Computed values

Q: What does HSE give for the tetragonal AgYSe2(100) surface [P-42_1m, #113] (9.9 Å thick film)?
A: The electron affinity is 4.18 eV.

Task: estimate the SOGGA result for the rhombohedral SnPb4SeTe4(11-20) surface [R-3m, #166] (4.5 Å thick film).
Answer: electron affinity 3.51 eV

Q: What does HSE06+D3(BJ) give for a freestanding sheet of monoclinic ordered HfSe1.2Te0.8 [Cm, #8] (layer number N = 1) (remark: doubtful: this k-mesh is coarse for a metal)?
A: The electron affinity is 4.71 eV.

Task: estimate the GGA-PBEsol result for the orthorhombic Cd2OS(110) surface [Cmc2_1, #36] (7.0 Å thick film) (remark: doubtful: the cells may differ in a second way, such as a distortion that only some of them made, so their differences needn't come from the stated change).
Answer: electron affinity 4.74 eV